Formula  Space group  Case  Functional  Remark  Result
cubic FeWV2  Fm-3m, #225  neutral tungsten vacancy (Vac_W), 32 atoms per supercell  r2SCAN meta-GGA  doubtful: the average over energy may be far from the value at the Fermi level itself, and can even change the other way  mean density of states in a window of roughly ±0.4 eV centred on E_F 0.628 states/eV per atom
monoclinic Pt3SnS8  P2/m, #10  2D slab, 3 monolayers  rVV10  -  cleaving energy 0.46 J/m^2